Relaxed structures from a DFT study of BaF2 (Fm-3m); fluorite-type structure, in tension along [100]

They can include metastable forms, forms that only their symmetry keeps from distorting, and reference structures, such as a clean host or a free molecule. Many lattices were held, and may come from another functional.

The crystal (BaF2), relaxed in r2SCAN with its tensile strain held at 1% and its other strains free:
{"group": "I4/mmm", "cell": {"a": 4.366, "c": 6.256}, "sites": [["Ba", "2a", 0, 0, 0], ["F", "4d", 0, 0.5, 0.25]]}

The crystal (BaF2), relaxed in r2SCAN with its tensile strain held at 2.5% and its other strains free:
{"group": "I4/mmm", "cell": {"a": 4.345, "c": 6.349}, "sites": [["Ba", "2a", 0, 0, 0], ["F", "4d", 0, 0.5, 0.25]]}

The crystal (BaF2), relaxed in r2SCAN with its tensile strain held at 5% and its other strains free:
{"group": "I4/mmm", "cell": {"a": 4.312, "c": 6.504}, "sites": [["Ba", "2a", 0, 0, 0], ["F", "4d", 0, 0.5, 0.25]]}

The crystal (BaF2), relaxed in r2SCAN with its tensile strain held at 7.5% and its other strains free:
{"group": "I4/mmm", "cell": {"a": 4.279, "c": 6.659}, "sites": [["Ba", "2a", 0, 0, 0], ["F", "4d", 0, 0.5, 0.25]]}

The crystal (BaF2), relaxed in r2SCAN with its tensile strain held at 10% and its other strains free:
{"group": "I4/mmm", "cell": {"a": 4.249, "c": 6.814}, "sites": [["Ba", "2a", 0, 0, 0], ["F", "4d", 0, 0.5, 0.25]]}

The crystal (BaF2), relaxed in r2SCAN with its tensile strain held at 12.5% and its other strains free:
{"group": "I4/mmm", "cell": {"a": 4.221, "c": 6.969}, "sites": [["Ba", "2a", 0, 0, 0], ["F", "4d", 0, 0.5, 0.25]]}

The crystal (BaF2), relaxed in r2SCAN with its tensile strain held at 15% and its other strains free:
{"group": "I4/mmm", "cell": {"a": 4.196, "c": 7.124}, "sites": [["Ba", "2a", 0, 0, 0], ["F", "4d", 0, 0.5, 0.25]]}

The crystal (BaF2), relaxed in r2SCAN with its tensile strain held at 17.5% and its other strains free:
{"group": "I4/mmm", "cell": {"a": 4.174, "c": 7.278}, "sites": [["Ba", "2a", 0, 0, 0], ["F", "4d", 0, 0.5, 0.25]]}

The crystal (BaF2), relaxed in r2SCAN with its tensile strain held at 20% and its other strains free:
{"group": "I4/mmm", "cell": {"a": 4.156, "c": 7.433}, "sites": [["Ba", "2a", 0, 0, 0], ["F", "4d", 0, 0.5, 0.25]]}

The crystal (BaF2), relaxed in r2SCAN with its tensile strain held at 22.5% and its other strains free:
{"group": "I4/mmm", "cell": {"a": 4.141, "c": 7.588}, "sites": [["Ba", "2a", 0, 0, 0], ["F", "4d", 0, 0.5, 0.25]]}

The crystal (BaF2), relaxed in r2SCAN with its tensile strain held at 25% and its other strains free:
{"group": "I4/mmm", "cell": {"a": 4.131, "c": 7.743}, "sites": [["Ba", "2a", 0, 0, 0], ["F", "4d", 0, 0.5, 0.25]]}

The crystal (BaF2), relaxed in r2SCAN with its tensile strain held at 27.5% and its other strains free:
{"group": "I4/mmm", "cell": {"a": 4.124, "c": 7.898}, "sites": [["Ba", "2a", 0, 0, 0], ["F", "4d", 0, 0.5, 0.25]]}

The crystal (BaF2), relaxed in r2SCAN with its tensile strain held at 30% and its other strains free:
{"group": "I4/mmm", "cell": {"a": 4.118, "c": 8.053}, "sites": [["Ba", "2a", 0, 0, 0], ["F", "4d", 0, 0.5, 0.25]]}

The crystal (BaF2), relaxed in r2SCAN with its tensile strain held at 32.5% and its other strains free:
{"group": "I4/mmm", "cell": {"a": 4.117, "c": 8.208}, "sites": [["Ba", "2a", 0, 0, 0], ["F", "4d", 0, 0.5, 0.25]]}

The crystal (BaF2), relaxed in r2SCAN with its tensile strain held at 35% and its other strains free:
{"group": "I4/mmm", "cell": {"a": 4.123, "c": 8.363}, "sites": [["Ba", "2a", 0, 0, 0], ["F", "4d", 0, 0.5, 0.25]]}

The crystal (BaF2), relaxed in r2SCAN with its tensile strain held at 37.5% and its other strains free:
{"group": "I4/mmm", "cell": {"a": 4.133, "c": 8.517}, "sites": [["Ba", "2a", 0, 0, 0], ["F", "4d", 0, 0.5, 0.25]]}

The crystal (BaF2), relaxed in r2SCAN with its tensile strain held at 40% and its other strains free:
{"group": "I4/mmm", "cell": {"a": 4.151, "c": 8.672}, "sites": [["Ba", "2a", 0, 0, 0], ["F", "4d", 0, 0.5, 0.25]]}

The crystal (BaF2), relaxed in r2SCAN with its tensile strain held at 42.5% and its other strains free:
{"group": "I4/mmm", "cell": {"a": 4.171, "c": 8.827}, "sites": [["Ba", "2a", 0, 0, 0], ["F", "4d", 0, 0.5, 0.25]]}

The crystal (BaF2), relaxed in r2SCAN with its tensile strain held at 45% and its other strains free:
{"group": "I4/mmm", "cell": {"a": 4.192, "c": 8.982}, "sites": [["Ba", "2a", 0, 0, 0], ["F", "4d", 0, 0.5, 0.25]]}

The crystal (BaF2), relaxed in r2SCAN with its tensile strain held at 47.5% and its other strains free:
{"group": "I4/mmm", "cell": {"a": 4.213, "c": 9.137}, "sites": [["Ba", "2a", 0, 0, 0], ["F", "4d", 0, 0.5, 0.25]]}

The crystal (BaF2), relaxed in r2SCAN with its tensile strain held at 52.5% and its other strains free:
{"group": "I4/mmm", "cell": {"a": 4.268, "c": 9.447}, "sites": [["Ba", "2a", 0, 0, 0], ["F", "4d", 0, 0.5, 0.25]]}

The crystal (BaF2), relaxed in r2SCAN with its tensile strain held at 55% and its other strains free:
{"group": "I4/mmm", "cell": {"a": 4.302, "c": 9.601}, "sites": [["Ba", "2a", 0, 0, 0], ["F", "4d", 0, 0.5, 0.25]]}

The crystal (BaF2), relaxed in r2SCAN with its tensile strain held at 57.5% and its other strains free:
{"group": "I4/mmm", "cell": {"a": 4.339, "c": 9.756}, "sites": [["Ba", "2a", 0, 0, 0], ["F", "4d", 0, 0.5, 0.25]]}

The crystal (BaF2), relaxed in r2SCAN with its tensile strain held at 50% and its other strains free:
{"group": "I4/mmm", "cell": {"a": 4.239, "c": 9.292}, "sites": [["Ba", "2a", 0, 0, 0], ["F", "4d", 0, 0.5, 0.25]]}

The crystal (BaF2), relaxed in PBEsol with its tensile strain held at 1% and its other strains free:
{"group": "I4/mmm", "cell": {"a": 4.327, "c": 6.201}, "sites": [["Ba", "2a", 0, 0, 0], ["F", "4d", 0, 0.5, 0.25]]}

The crystal (BaF2), relaxed in PBEsol with its tensile strain held at 2.5% and its other strains free:
{"group": "I4/mmm", "cell": {"a": 4.307, "c": 6.293}, "sites": [["Ba", "2a", 0, 0, 0], ["F", "4d", 0, 0.5, 0.25]]}

The crystal (BaF2), relaxed in PBEsol with its tensile strain held at 5% and its other strains free:
{"group": "I4/mmm", "cell": {"a": 4.274, "c": 6.446}, "sites": [["Ba", "2a", 0, 0, 0], ["F", "4d", 0, 0.5, 0.25]]}

The crystal (BaF2), relaxed in PBEsol with its tensile strain held at 7.5% and its other strains free:
{"group": "I4/mmm", "cell": {"a": 4.243, "c": 6.6}, "sites": [["Ba", "2a", 0, 0, 0], ["F", "4d", 0, 0.5, 0.25]]}

The crystal (BaF2), relaxed in PBEsol with its tensile strain held at 10% and its other strains free:
{"group": "I4/mmm", "cell": {"a": 4.213, "c": 6.753}, "sites": [["Ba", "2a", 0, 0, 0], ["F", "4d", 0, 0.5, 0.25]]}

The crystal (BaF2), relaxed in PBEsol with its tensile strain held at 12.5% and its other strains free:
{"group": "I4/mmm", "cell": {"a": 4.186, "c": 6.907}, "sites": [["Ba", "2a", 0, 0, 0], ["F", "4d", 0, 0.5, 0.25]]}

The crystal (BaF2), relaxed in PBEsol with its tensile strain held at 15% and its other strains free:
{"group": "I4/mmm", "cell": {"a": 4.162, "c": 7.06}, "sites": [["Ba", "2a", 0, 0, 0], ["F", "4d", 0, 0.5, 0.25]]}

The crystal (BaF2), relaxed in PBEsol with its tensile strain held at 17.5% and its other strains free:
{"group": "I4/mmm", "cell": {"a": 4.141, "c": 7.214}, "sites": [["Ba", "2a", 0, 0, 0], ["F", "4d", 0, 0.5, 0.25]]}

The crystal (BaF2), relaxed in PBEsol with its tensile strain held at 20% and its other strains free:
{"group": "I4/mmm", "cell": {"a": 4.124, "c": 7.367}, "sites": [["Ba", "2a", 0, 0, 0], ["F", "4d", 0, 0.5, 0.25]]}

The crystal (BaF2), relaxed in PBEsol with its tensile strain held at 22.5% and its other strains free:
{"group": "I4/mmm", "cell": {"a": 4.11, "c": 7.521}, "sites": [["Ba", "2a", 0, 0, 0], ["F", "4d", 0, 0.5, 0.25]]}

The crystal (BaF2), relaxed in PBEsol with its tensile strain held at 25% and its other strains free:
{"group": "I4/mmm", "cell": {"a": 4.1, "c": 7.674}, "sites": [["Ba", "2a", 0, 0, 0], ["F", "4d", 0, 0.5, 0.25]]}

The crystal (BaF2), relaxed in PBEsol with its tensile strain held at 27.5% and its other strains free:
{"group": "I4/mmm", "cell": {"a": 4.094, "c": 7.828}, "sites": [["Ba", "2a", 0, 0, 0], ["F", "4d", 0, 0.5, 0.25]]}

The crystal (BaF2), relaxed in PBEsol with its tensile strain held at 30% and its other strains free:
{"group": "I4/mmm", "cell": {"a": 4.088, "c": 7.981}, "sites": [["Ba", "2a", 0, 0, 0], ["F", "4d", 0, 0.5, 0.25]]}

The crystal (BaF2), relaxed in PBEsol with its tensile strain held at 32.5% and its other strains free:
{"group": "I4/mmm", "cell": {"a": 4.088, "c": 8.134}, "sites": [["Ba", "2a", 0, 0, 0], ["F", "4d", 0, 0.5, 0.25]]}

The crystal (BaF2), relaxed in PBEsol with its tensile strain held at 35% and its other strains free:
{"group": "I4/mmm", "cell": {"a": 4.094, "c": 8.288}, "sites": [["Ba", "2a", 0, 0, 0], ["F", "4d", 0, 0.5, 0.25]]}

The crystal (BaF2), relaxed in PBEsol with its tensile strain held at 37.5% and its other strains free:
{"group": "I4/mmm", "cell": {"a": 4.104, "c": 8.441}, "sites": [["Ba", "2a", 0, 0, 0], ["F", "4d", 0, 0.5, 0.25]]}

The crystal (BaF2), relaxed in PBEsol with its tensile strain held at 40% and its other strains free:
{"group": "I4/mmm", "cell": {"a": 4.122, "c": 8.595}, "sites": [["Ba", "2a", 0, 0, 0], ["F", "4d", 0, 0.5, 0.25]]}

The crystal (BaF2), relaxed in PBEsol with its tensile strain held at 42.5% and its other strains free:
{"group": "I4/mmm", "cell": {"a": 4.143, "c": 8.748}, "sites": [["Ba", "2a", 0, 0, 0], ["F", "4d", 0, 0.5, 0.25]]}

The crystal (BaF2), relaxed in PBEsol with its tensile strain held at 45% and its other strains free:
{"group": "I4/mmm", "cell": {"a": 4.164, "c": 8.902}, "sites": [["Ba", "2a", 0, 0, 0], ["F", "4d", 0, 0.5, 0.25]]}

The crystal (BaF2), relaxed in PBEsol with its tensile strain held at 47.5% and its other strains free:
{"group": "I4/mmm", "cell": {"a": 4.185, "c": 9.055}, "sites": [["Ba", "2a", 0, 0, 0], ["F", "4d", 0, 0.5, 0.25]]}

The crystal (BaF2), relaxed in PBEsol with its tensile strain held at 52.5% and its other strains free:
{"group": "I4/mmm", "cell": {"a": 4.239, "c": 9.362}, "sites": [["Ba", "2a", 0, 0, 0], ["F", "4d", 0, 0.5, 0.25]]}

The crystal (BaF2), relaxed in PBEsol with its tensile strain held at 55% and its other strains free:
{"group": "I4/mmm", "cell": {"a": 4.273, "c": 9.516}, "sites": [["Ba", "2a", 0, 0, 0], ["F", "4d", 0, 0.5, 0.25]]}

The crystal (BaF2), relaxed in PBEsol with its tensile strain held at 57.5% and its other strains free:
{"group": "I4/mmm", "cell": {"a": 4.31, "c": 9.669}, "sites": [["Ba", "2a", 0, 0, 0], ["F", "4d", 0, 0.5, 0.25]]}

The crystal (BaF2), relaxed in PBEsol with its tensile strain held at 50% and its other strains free:
{"group": "I4/mmm", "cell": {"a": 4.21, "c": 9.209}, "sites": [["Ba", "2a", 0, 0, 0], ["F", "4d", 0, 0.5, 0.25]]}

The crystal (BaF2), relaxed in RPBE with its tensile strain held at 1% and its other strains free:
{"group": "I4/mmm", "cell": {"a": 4.485, "c": 6.423}, "sites": [["Ba", "2a", 0, 0, 0], ["F", "4d", 0, 0.5, 0.25]]}

The crystal (BaF2), relaxed in RPBE with its tensile strain held at 2.5% and its other strains free:
{"group": "I4/mmm", "cell": {"a": 4.467, "c": 6.518}, "sites": [["Ba", "2a", 0, 0, 0], ["F", "4d", 0, 0.5, 0.25]]}

The crystal (BaF2), relaxed in RPBE with its tensile strain held at 5% and its other strains free:
{"group": "I4/mmm", "cell": {"a": 4.44, "c": 6.677}, "sites": [["Ba", "2a", 0, 0, 0], ["F", "4d", 0, 0.5, 0.25]]}

The crystal (BaF2), relaxed in RPBE with its tensile strain held at 7.5% and its other strains free:
{"group": "I4/mmm", "cell": {"a": 4.414, "c": 6.836}, "sites": [["Ba", "2a", 0, 0, 0], ["F", "4d", 0, 0.5, 0.25]]}

The crystal (BaF2), relaxed in RPBE with its tensile strain held at 10% and its other strains free:
{"group": "I4/mmm", "cell": {"a": 4.391, "c": 6.995}, "sites": [["Ba", "2a", 0, 0, 0], ["F", "4d", 0, 0.5, 0.25]]}

The crystal (BaF2), relaxed in RPBE with its tensile strain held at 12.5% and its other strains free:
{"group": "I4/mmm", "cell": {"a": 4.371, "c": 7.154}, "sites": [["Ba", "2a", 0, 0, 0], ["F", "4d", 0, 0.5, 0.25]]}

The crystal (BaF2), relaxed in RPBE with its tensile strain held at 15% and its other strains free:
{"group": "I4/mmm", "cell": {"a": 4.355, "c": 7.313}, "sites": [["Ba", "2a", 0, 0, 0], ["F", "4d", 0, 0.5, 0.25]]}

The crystal (BaF2), relaxed in RPBE with its tensile strain held at 17.5% and its other strains free:
{"group": "I4/mmm", "cell": {"a": 4.342, "c": 7.472}, "sites": [["Ba", "2a", 0, 0, 0], ["F", "4d", 0, 0.5, 0.25]]}

The crystal (BaF2), relaxed in RPBE with its tensile strain held at 20% and its other strains free:
{"group": "I4/mmm", "cell": {"a": 4.333, "c": 7.631}, "sites": [["Ba", "2a", 0, 0, 0], ["F", "4d", 0, 0.5, 0.25]]}

The crystal (BaF2), relaxed in RPBE with its tensile strain held at 22.5% and its other strains free:
{"group": "I4/mmm", "cell": {"a": 4.328, "c": 7.79}, "sites": [["Ba", "2a", 0, 0, 0], ["F", "4d", 0, 0.5, 0.25]]}

The crystal (BaF2), relaxed in RPBE with its tensile strain held at 25% and its other strains free:
{"group": "I4/mmm", "cell": {"a": 4.323, "c": 7.949}, "sites": [["Ba", "2a", 0, 0, 0], ["F", "4d", 0, 0.5, 0.25]]}

The crystal (BaF2), relaxed in RPBE with its tensile strain held at 27.5% and its other strains free:
{"group": "I4/mmm", "cell": {"a": 4.323, "c": 8.108}, "sites": [["Ba", "2a", 0, 0, 0], ["F", "4d", 0, 0.5, 0.25]]}

The crystal (BaF2), relaxed in RPBE with its tensile strain held at 30% and its other strains free:
{"group": "I4/mmm", "cell": {"a": 4.33, "c": 8.267}, "sites": [["Ba", "2a", 0, 0, 0], ["F", "4d", 0, 0.5, 0.25]]}

The crystal (BaF2), relaxed in RPBE with its tensile strain held at 32.5% and its other strains free:
{"group": "I4/mmm", "cell": {"a": 4.341, "c": 8.426}, "sites": [["Ba", "2a", 0, 0, 0], ["F", "4d", 0, 0.5, 0.25]]}

The crystal (BaF2), relaxed in RPBE with its tensile strain held at 35% and its other strains free:
{"group": "I4/mmm", "cell": {"a": 4.36, "c": 8.585}, "sites": [["Ba", "2a", 0, 0, 0], ["F", "4d", 0, 0.5, 0.25]]}

The crystal (BaF2), relaxed in RPBE with its tensile strain held at 37.5% and its other strains free:
{"group": "I4/mmm", "cell": {"a": 4.38, "c": 8.744}, "sites": [["Ba", "2a", 0, 0, 0], ["F", "4d", 0, 0.5, 0.25]]}

The crystal (BaF2), relaxed in RPBE with its tensile strain held at 40% and its other strains free:
{"group": "I4/mmm", "cell": {"a": 4.399, "c": 8.903}, "sites": [["Ba", "2a", 0, 0, 0], ["F", "4d", 0, 0.5, 0.25]]}

The crystal (BaF2), relaxed in RPBE with its tensile strain held at 42.5% and its other strains free:
{"group": "I4/mmm", "cell": {"a": 4.422, "c": 9.062}, "sites": [["Ba", "2a", 0, 0, 0], ["F", "4d", 0, 0.5, 0.25]]}

The crystal (BaF2), relaxed in RPBE with its tensile strain held at 45% and its other strains free:
{"group": "I4/mmm", "cell": {"a": 4.45, "c": 9.221}, "sites": [["Ba", "2a", 0, 0, 0], ["F", "4d", 0, 0.5, 0.25]]}

The crystal (BaF2), relaxed in RPBE with its tensile strain held at 50% and its other strains free:
{"group": "I4/mmm", "cell": {"a": 4.513, "c": 9.539}, "sites": [["Ba", "2a", 0, 0, 0], ["F", "4d", 0, 0.5, 0.25]]}

The crystal (BaF2), relaxed in RPBE with its tensile strain held at 52.5% and its other strains free:
{"group": "I4/mmm", "cell": {"a": 4.547, "c": 9.698}, "sites": [["Ba", "2a", 0, 0, 0], ["F", "4d", 0, 0.5, 0.25]]}

The crystal (BaF2), relaxed in RPBE with its tensile strain held at 55% and its other strains free:
{"group": "I4/mmm", "cell": {"a": 4.584, "c": 9.857}, "sites": [["Ba", "2a", 0, 0, 0], ["F", "4d", 0, 0.5, 0.25]]}

The crystal (BaF2), relaxed in RPBE with its tensile strain held at 57.5% and its other strains free:
{"group": "I4/mmm", "cell": {"a": 4.621, "c": 10.016}, "sites": [["Ba", "2a", 0, 0, 0], ["F", "4d", 0, 0.5, 0.25]]}

The crystal (BaF2), relaxed in RPBE with its tensile strain held at 47.5% and its other strains free:
{"group": "I4/mmm", "cell": {"a": 4.479, "c": 9.38}, "sites": [["Ba", "2a", 0, 0, 0], ["F", "4d", 0, 0.5, 0.25]]}
